Relaxed structures from a DFT study of Be on Ga's site at the Ga core of the 30° Shockley partial in GaSb (F-43m)

They can include metastable forms and reference structures, such as a clean host or a free molecule. Learned potentials proposed many of the starting structures, and made any amorphous part.

The defect in the dipole's cell (BeGa287Sb288, charge -1), relaxed in r2SCAN:
576
Lattice="23.1983 -21.2788 1.0439 21.9976 21.2788 -0.9209 0 0 17.3492" pbc="T T T"
Sb 13.517 10.19 -0.387
Ga 31.076 11.063 -0.313
Sb 18.606 6.642 -0.197
Sb 26.132 6.621 -0.164
Ga 21.117 7.515 -0.162
Ga 28.627 7.5 -0.223
Sb 21.085 10.169 -0.176
Sb 28.593 10.153 -0.227
Ga 23.592 11.047 -0.171
Ga 16.042 11.073 -0.248
Sb 16.057 13.733 -0.217
Ga 26.09 14.587 -0.164
Sb 23.711 3.083 -0.078
Ga 18.674 3.988 -0.126
Ga 26.206 3.968 -0.106
Sb 23.59 13.704 -0.133
Ga 18.58 14.605 -0.144
Sb 26.116 17.244 -0.085
Sb 18.641 17.261 -0.057
Ga 21.163 18.15 -0.027
Sb 14.019 -0.48 0.149
Ga 23.833 0.43 0.052
Ga 16.463 0.453 0.058
Ga 14.036 -3.143 0.304
Ga 29.078 -3.101 0.264
Sb 31.712 -7.484 0.433
Ga 11.609 -6.828 0.501
Ga 34.222 -6.497 0.535
Sb 11.627 -4.214 0.508
Sb 34.38 -3.821 0.452
Sb 9.078 -7.583 0.64
Ga 6.604 -3.131 0.772
Be 36.788 -3.046 0.929
Sb 6.648 -0.452 0.934
Ga 4.21 0.48 1.046
Sb 44.589 -0.461 1.18
Ga 42.108 0.433 1.244
Sb 4.564 3.122 1.304
Sb 36.94 -0.561 1.409
Ga 7.119 3.993 1.374
Sb 7.18 6.654 1.477
Ga 37.318 4.051 1.619
Sb 37.353 6.69 1.657
Ga 9.716 7.51 1.69
Sb 12.36 3.048 1.831
Sb 34.842 3.191 1.819
Ga 32.365 7.558 1.797
Sb 32.343 10.198 1.826
Ga 12.257 11.12 1.751
Ga 14.867 3.982 1.949
Sb 14.812 6.641 1.862
Sb 29.89 6.63 1.936
Sb 17.309 10.184 1.933
Sb 10.367 -0.673 2.004
Ga 29.954 3.973 2.003
Sb 22.375 6.625 2.016
Ga 17.33 7.526 1.957
Ga 24.878 7.503 2.006
Sb 24.843 10.157 1.994
Ga 27.342 11.036 1.95
Ga 19.826 11.059 1.99
Sb 19.834 13.716 2.026
Sb 27.331 13.687 1.984
Ga 22.345 14.596 2.047
Sb 32.538 -0.443 2.134
Sb 19.944 3.093 2.067
Sb 27.468 3.084 2.065
Ga 22.447 3.972 2.078
Sb 22.394 17.254 2.133
Ga 24.901 18.15 2.112
Sb 25.137 -0.455 2.211
Ga 20.099 0.444 2.242
Ga 27.632 0.43 2.167
Ga 22.759 -17.27 2.348
Sb 17.611 -0.448 2.288
Ga 12.735 0.441 2.262
Sb 20.259 -18.177 2.382
Sb 22.831 -14.613 2.429
Ga 25.341 -13.725 2.44
Ga 22.831 -6.641 2.439
Sb 22.774 -3.986 2.37
Ga 17.755 -3.101 2.395
Ga 25.279 -3.108 2.373
Ga 17.846 -13.711 2.494
Sb 17.852 -11.06 2.52
Sb 25.369 -11.066 2.472
Ga 20.35 -10.177 2.472
Ga 27.885 -10.184 2.518
Sb 20.329 -7.523 2.455
Sb 27.882 -7.525 2.491
Ga 15.314 -6.661 2.536
Sb 15.273 -4.006 2.482
Sb 30.376 -3.976 2.471
Ga 32.902 -3.069 2.492
Ga 30.399 -6.634 2.571
Ga 10.335 -3.263 2.615
Ga 34.866 0.66 2.616
Sb 32.945 -11.089 2.683
Ga 12.85 -10.223 2.66
Sb 12.835 -7.58 2.693
Sb 35.487 -7.484 2.729
Ga 7.825 -6.715 2.826
Sb 7.84 -4.071 2.886
Sb 37.99 -3.926 2.933
Ga 38.01 -6.584 2.977
Ga 8.109 0.454 2.993
Ga 40.55 -3.141 3.154
Sb 3.046 -0.459 3.219
Ga 0.57 0.452 3.284
Sb 40.879 -0.484 3.398
Ga 38.4 0.362 3.464
Sb 8.431 3.071 3.528
Sb 38.534 3.062 3.724
Ga 36.112 7.554 3.845
Ga 10.998 3.89 3.922
Sb 10.995 6.581 3.892
Sb 13.516 10.19 3.947
Ga 33.636 4.152 3.975
Sb 33.593 6.763 3.975
Ga 13.516 7.511 4.004
Ga 31.095 11.051 4.02
Sb 18.599 6.634 4.142
Ga 28.638 7.514 4.11
Sb 28.599 10.165 4.108
Ga 16.037 11.081 4.086
Sb 16.051 13.747 4.11
Sb 16.152 3.094 4.161
Sb 31.214 3.084 4.155
Ga 18.667 3.978 4.216
Ga 26.209 3.967 4.229
Sb 26.143 6.623 4.171
Ga 21.112 7.511 4.176
Sb 21.086 10.168 4.16
Ga 23.594 11.05 4.166
Sb 23.601 13.708 4.201
Ga 18.577 14.603 4.2
Ga 26.105 14.594 4.171
Sb 26.153 17.254 4.248
Ga 31.29 0.401 4.306
Sb 23.716 3.086 4.257
Sb 18.615 17.26 4.278
Ga 21.138 18.15 4.311
Sb 28.815 -0.458 4.391
Sb 21.396 -0.449 4.397
Ga 16.294 0.449 4.427
Ga 23.884 0.435 4.372
Sb 23.995 -18.163 4.51
Ga 26.516 -17.261 4.525
Ga 21.512 -3.102 4.529
Sb 13.792 -0.474 4.544
Ga 19.011 -17.283 4.567
Sb 19.08 -14.622 4.642
Sb 26.593 -14.604 4.613
Ga 21.578 -13.728 4.606
Sb 21.597 -11.069 4.638
Ga 24.104 -10.184 4.636
Sb 24.09 -7.527 4.617
Ga 26.602 -6.65 4.644
Ga 19.076 -6.644 4.626
Sb 19.02 -3.991 4.561
Sb 26.554 -3.995 4.564
Ga 14.009 -3.124 4.645
Ga 29.066 -3.104 4.601
Ga 29.117 -13.722 4.679
Sb 29.157 -11.058 4.701
Ga 16.604 -10.183 4.7
Sb 16.583 -7.533 4.69
Sb 14.119 -11.09 4.795
Ga 31.683 -10.172 4.824
Sb 31.703 -7.497 4.767
Ga 11.547 -6.653 4.848
Sb 34.255 -3.874 4.762
Ga 34.227 -6.556 4.859
Sb 11.522 -3.981 4.861
Sb 9.072 -7.578 4.978
Ga 6.664 -3.144 5.103
Ga 34.911 0.684 5.139
Ga 36.846 -3.096 5.192
Sb 6.914 -0.476 5.21
Ga 4.412 0.452 5.336
Sb 44.502 -0.46 5.551
Ga 42.02 0.442 5.627
Sb 4.592 3.111 5.631
Sb 37.191 -0.476 5.68
Ga 7.134 3.983 5.693
Sb 7.19 6.647 5.802
Ga 37.346 4.046 5.907
Sb 37.364 6.687 5.989
Ga 9.722 7.505 6.021
Sb 34.878 3.18 6.067
Ga 12.257 11.108 6.089
Sb 12.321 3.03 6.188
Sb 14.798 6.625 6.205
Ga 32.358 7.565 6.178
Sb 32.341 10.204 6.184
Ga 14.847 3.958 6.294
Ga 29.945 3.977 6.301
Sb 29.883 6.634 6.274
Ga 17.32 7.517 6.293
Ga 24.88 7.502 6.338
Sb 17.304 10.178 6.264
Sb 24.841 10.155 6.33
Ga 27.34 11.031 6.29
Ga 19.824 11.051 6.325
Sb 27.324 13.682 6.329
Sb 32.759 -0.381 6.409
Sb 19.949 3.094 6.403
Sb 27.461 3.084 6.406
Ga 22.451 3.972 6.414
Sb 22.378 6.625 6.35
Sb 19.84 13.708 6.359
Ga 22.35 14.596 6.378
Ga 24.907 18.156 6.433
Ga 20.126 0.445 6.538
Ga 27.582 0.429 6.55
Sb 22.399 17.254 6.455
Sb 17.645 -0.453 6.559
Sb 25.101 -0.459 6.577
Sb 20.242 -18.17 6.723
Ga 22.749 -17.268 6.69
Sb 22.771 -3.989 6.712
Ga 17.758 -3.106 6.719
Ga 25.275 -3.111 6.713
Sb 22.824 -14.611 6.769
Ga 17.853 -13.71 6.825
Ga 25.334 -13.717 6.78
Sb 25.368 -11.059 6.809
Ga 20.351 -10.177 6.812
Sb 20.327 -7.523 6.799
Sb 27.89 -7.516 6.828
Ga 22.828 -6.643 6.78
Sb 15.277 -4.011 6.801
Sb 30.383 -3.957 6.808
Ga 32.902 -3.018 6.847
Ga 12.567 0.424 6.763
Sb 17.854 -11.059 6.86
Ga 27.886 -10.177 6.858
Ga 15.32 -6.665 6.861
Ga 30.411 -6.622 6.906
Sb 32.944 -11.094 7.02
Ga 12.85 -10.227 6.962
Sb 12.838 -7.585 6.958
Sb 35.473 -7.494 7.078
Ga 10.304 -3.259 7.14
Ga 7.818 -6.727 7.171
Ga 38.005 -6.643 7.332
Sb 7.815 -4.086 7.26
Sb 38.039 -3.981 7.423
Ga 40.583 -3.12 7.514
Sb 3.102 -0.452 7.479
Ga 7.936 0.48 7.499
Ga 0.624 0.454 7.561
Sb 10.289 -0.666 7.752
Sb 40.763 -0.455 7.796
Ga 38.273 0.475 7.933
Sb 8.392 3.092 7.886
Sb 38.508 3.136 8.081
Sb 10.984 6.586 8.235
Ga 36.111 7.557 8.178
Ga 10.976 3.9 8.272
Ga 33.648 3.996 8.29
Sb 33.628 6.656 8.301
Ga 13.509 7.51 8.343
Sb 13.516 10.186 8.287
Sb 28.593 10.152 8.447
Ga 16.043 11.061 8.427
Ga 31.077 11.061 8.36
Sb 16.171 3.091 8.497
Sb 31.18 3.113 8.482
Ga 18.673 3.99 8.549
Sb 18.604 6.644 8.478
Sb 26.132 6.62 8.51
Ga 21.117 7.515 8.512
Ga 28.628 7.499 8.452
Sb 21.085 10.17 8.499
Ga 23.592 11.048 8.504
Sb 16.067 13.723 8.457
Sb 23.589 13.705 8.542
Ga 18.591 14.597 8.531
Ga 26.089 14.588 8.51
Ga 31.416 0.468 8.552
Sb 23.712 3.082 8.597
Ga 26.207 3.967 8.569
Sb 26.111 17.244 8.589
Sb 18.651 17.255 8.619
Ga 21.173 18.151 8.648
Sb 21.342 -0.451 8.747
Sb 28.919 -0.449 8.69
Ga 23.834 0.429 8.727
Ga 16.462 0.453 8.733
Sb 24.006 -18.163 8.838
Sb 14.019 -0.48 8.824
Ga 19.014 -17.273 8.914
Ga 26.526 -17.264 8.85
Sb 26.598 -14.607 8.941
Ga 21.577 -13.725 8.947
Sb 19.005 -3.988 8.901
Sb 26.559 -3.986 8.902
Ga 21.501 -3.103 8.867
Ga 29.073 -3.099 8.94
Sb 19.076 -14.614 8.984
Ga 29.124 -13.733 9.009
Sb 21.601 -11.067 8.976
Sb 29.158 -11.066 9.037
Ga 16.593 -10.188 9.038
Ga 24.107 -10.18 8.976
Sb 16.567 -7.534 9.03
Sb 24.097 -7.524 8.954
Ga 19.061 -6.643 8.965
Ga 26.61 -6.643 8.981
Ga 14.036 -3.143 8.979
Sb 14.096 -11.07 9.131
Sb 31.695 -7.5 9.108
Sb 34.228 -3.876 9.112
Ga 31.682 -10.177 9.161
Ga 11.609 -6.829 9.175
Ga 34.216 -6.561 9.21
Sb 11.627 -4.214 9.183
Sb 9.079 -7.585 9.314
Ga 6.601 -3.132 9.447
Ga 36.778 -3.041 9.605
Sb 6.646 -0.453 9.609
Ga 4.208 0.479 9.721
Sb 44.593 -0.46 9.856
Ga 42.115 0.441 9.921
Sb 4.563 3.121 9.98
Ga 7.119 3.991 10.049
Sb 36.938 -0.395 10.081
Sb 7.178 6.652 10.153
Ga 37.318 4.048 10.295
Sb 37.354 6.688 10.331
Ga 9.716 7.506 10.366
Ga 12.257 11.106 10.43
Sb 12.36 3.048 10.506
Sb 34.833 3.21 10.498
Sb 14.811 6.641 10.538
Ga 32.365 7.557 10.47
Sb 32.343 10.198 10.5
Ga 14.867 3.982 10.623
Sb 29.89 6.629 10.611
Ga 17.329 7.527 10.633
Sb 17.307 10.186 10.615
Ga 27.342 11.036 10.624
Sb 10.366 -0.673 10.679
Sb 19.943 3.094 10.741
Sb 27.468 3.084 10.741
Ga 29.954 3.971 10.679
Sb 22.375 6.625 10.69
Ga 24.878 7.503 10.68
Sb 24.842 10.157 10.668
Ga 19.826 11.058 10.666
Sb 19.836 13.715 10.706
Sb 27.33 13.687 10.658
Ga 22.346 14.597 10.723
Sb 32.524 -0.443 10.809
Ga 27.631 0.429 10.845
Ga 22.447 3.971 10.752
Sb 22.39 17.254 10.815
Ga 24.898 18.15 10.789
Sb 25.137 -0.456 10.887
Ga 12.734 0.44 10.937
Ga 20.099 0.444 10.916
Ga 22.761 -17.269 11.023
Sb 22.775 -3.986 11.045
Sb 17.611 -0.448 10.963
Sb 20.259 -18.17 11.056
Sb 22.831 -14.612 11.104
Ga 25.341 -13.725 11.115
Sb 25.368 -11.067 11.147
Ga 20.35 -10.177 11.147
Sb 20.329 -7.523 11.13
Ga 22.832 -6.641 11.114
Ga 17.755 -3.102 11.069
Ga 25.28 -3.108 11.052
Ga 17.847 -13.712 11.169
Sb 17.852 -11.061 11.195
Ga 27.884 -10.185 11.194
Sb 27.88 -7.526 11.168
Ga 15.314 -6.662 11.21
Sb 15.273 -4.007 11.156
Sb 30.36 -3.979 11.155
Ga 32.875 -3.06 11.22
Ga 12.851 -10.225 11.335
Ga 30.397 -6.639 11.253
Ga 10.334 -3.263 11.289
Ga 34.815 0.698 11.343
Sb 32.942 -11.093 11.36
Sb 12.835 -7.581 11.368
Sb 35.477 -7.495 11.419
Ga 7.824 -6.716 11.5
Sb 7.838 -4.072 11.56
Ga 38.012 -6.648 11.662
Ga 8.108 0.454 11.667
Sb 38.057 -3.989 11.762
Ga 40.606 -3.133 11.846
Sb 3.044 -0.459 11.895
Ga 0.569 0.452 11.963
Sb 40.888 -0.476 12.076
Ga 38.419 0.385 12.185
Sb 8.431 3.07 12.203
Sb 38.538 3.08 12.408
Ga 36.113 7.552 12.522
Ga 10.998 3.89 12.597
Sb 10.995 6.58 12.569
Sb 13.516 10.189 12.629
Ga 33.63 4.162 12.659
Sb 33.591 6.771 12.653
Ga 13.515 7.511 12.68
Ga 31.095 11.051 12.694
Sb 16.152 3.093 12.836
Sb 31.213 3.082 12.833
Sb 18.599 6.634 12.817
Sb 26.143 6.622 12.845
Ga 28.638 7.514 12.785
Sb 21.086 10.168 12.835
Sb 28.599 10.165 12.782
Ga 23.594 11.049 12.841
Ga 16.036 11.081 12.772
Sb 16.048 13.747 12.815
Ga 26.105 14.593 12.846
Sb 23.716 3.086 12.931
Ga 18.667 3.978 12.89
Ga 26.209 3.967 12.904
Ga 21.112 7.511 12.851
Sb 23.601 13.707 12.877
Ga 18.576 14.603 12.878
Sb 26.153 17.254 12.923
Ga 23.884 0.435 13.048
Ga 31.289 0.397 12.994
Sb 18.616 17.259 12.987
Ga 21.138 18.15 12.999
Sb 28.814 -0.459 13.07
Sb 21.396 -0.449 13.071
Ga 16.294 0.448 13.102
Sb 23.994 -18.162 13.186
Ga 19.019 -17.277 13.246
Ga 26.515 -17.261 13.201
Sb 19.02 -3.991 13.235
Sb 26.554 -3.995 13.245
Ga 21.512 -3.102 13.204
Sb 13.792 -0.474 13.218
Sb 19.082 -14.617 13.319
Sb 26.593 -14.604 13.288
Ga 21.58 -13.726 13.282
Sb 21.598 -11.067 13.313
Ga 24.105 -10.182 13.312
Sb 24.091 -7.526 13.293
Ga 19.076 -6.644 13.301
Ga 26.603 -6.65 13.322
Ga 14.009 -3.124 13.319
Ga 29.067 -3.104 13.294
Ga 29.117 -13.722 13.354
Sb 29.157 -11.058 13.377
Ga 16.604 -10.183 13.375
Sb 16.583 -7.533 13.364
Sb 31.703 -7.496 13.447
Sb 14.12 -11.091 13.47
Ga 31.683 -10.171 13.502
Ga 11.547 -6.653 13.521
Sb 11.522 -3.982 13.535
Sb 34.257 -3.873 13.461
Ga 34.226 -6.556 13.553
Sb 9.072 -7.578 13.651
Ga 6.664 -3.144 13.778
Sb 6.914 -0.476 13.885
Ga 34.908 0.684 13.858
Ga 36.838 -3.102 13.975
Ga 4.412 0.453 14.012
Sb 44.5 -0.459 14.231
Ga 42.017 0.441 14.32
Sb 4.593 3.111 14.306
Sb 37.194 -0.471 14.376
Ga 7.134 3.984 14.367
Sb 7.191 6.649 14.477
Ga 37.348 4.048 14.599
Sb 34.876 3.189 14.747
Sb 37.364 6.689 14.668
Ga 9.723 7.509 14.697
Ga 12.257 11.119 14.768
Sb 12.321 3.03 14.863
Sb 14.799 6.625 14.881
Sb 29.883 6.635 14.949
Ga 32.357 7.569 14.857
Sb 17.306 10.176 14.945
Sb 32.34 10.207 14.86
Ga 14.847 3.958 14.968
Ga 29.944 3.978 14.98
Sb 22.378 6.625 15.025
Ga 17.32 7.515 14.969
Ga 24.881 7.502 15.012
Sb 24.842 10.155 15.004
Ga 27.34 11.031 14.964
Ga 19.824 11.052 15.001
Sb 19.839 13.709 15.038
Sb 27.325 13.682 15.003
Sb 32.757 -0.4 15.093
Sb 19.949 3.094 15.077
Sb 27.46 3.084 15.081
Ga 22.451 3.972 15.089
Ga 22.349 14.595 15.054
Sb 22.404 17.252 15.137
Ga 24.91 18.156 15.11
Sb 17.645 -0.453 15.233
Ga 20.126 0.444 15.213
Ga 27.582 0.43 15.229
Sb 25.101 -0.459 15.253
Sb 20.241 -18.17 15.403
Ga 22.748 -17.268 15.367
Sb 22.825 -14.61 15.444
Sb 22.77 -3.988 15.388
Ga 17.757 -3.106 15.393
Ga 25.273 -3.11 15.391
Ga 12.568 0.424 15.438
Ga 17.854 -13.709 15.502
Ga 25.335 -13.716 15.455
Sb 17.854 -11.058 15.535
Sb 25.37 -11.058 15.484
Ga 20.351 -10.176 15.488
Ga 27.888 -10.174 15.534
Sb 20.327 -7.523 15.474
Sb 27.893 -7.513 15.504
Ga 15.32 -6.665 15.535
Ga 22.828 -6.642 15.456
Sb 15.276 -4.011 15.476
Sb 30.407 -3.95 15.491
Ga 12.85 -10.226 15.636
Sb 12.838 -7.585 15.632
Ga 30.414 -6.614 15.588
Ga 32.946 -3.037 15.592
Sb 32.946 -11.09 15.697
Sb 35.476 -7.484 15.767
Ga 7.818 -6.727 15.845
Ga 10.305 -3.258 15.814
Sb 7.816 -4.086 15.934
Ga 37.997 -6.585 16.02
Sb 37.963 -3.935 16.247
Ga 40.523 -3.131 16.202
Sb 3.102 -0.452 16.154
Ga 0.624 0.453 16.239
Ga 7.936 0.481 16.173
Sb 10.289 -0.666 16.427
Sb 40.746 -0.461 16.475
Sb 8.392 3.093 16.56
Ga 38.246 0.455 16.669
Sb 38.505 3.122 16.766
Ga 10.976 3.902 16.947
Sb 10.985 6.588 16.909
Ga 36.11 7.561 16.855
Ga 33.65 3.998 16.973
Sb 33.628 6.657 16.978
Ga 13.509 7.514 17.017
Ga 31.424 0.469 17.236
Sb 16.171 3.091 17.171
Sb 31.181 3.113 17.157
Sb 21.341 -0.45 17.422
Sb 28.924 -0.449 17.365
Sb 24.007 -18.163 17.513
Ga 26.527 -17.262 17.525
Ga 21.499 -3.102 17.542
Ga 19.008 -17.277 17.595
Sb 26.6 -14.604 17.615
Ga 21.576 -13.726 17.622
Sb 24.098 -7.523 17.629
Ga 19.061 -6.642 17.64
Sb 19.004 -3.987 17.575
Sb 26.562 -3.985 17.576
Sb 19.075 -14.617 17.66
Ga 29.126 -13.728 17.684
Sb 21.602 -11.068 17.651
Sb 29.163 -11.06 17.711
Ga 16.593 -10.186 17.713
Ga 24.107 -10.18 17.65
Sb 16.566 -7.533 17.705
Ga 26.61 -6.642 17.655
Sb 14.096 -11.067 17.806
Ga 31.687 -10.162 17.835
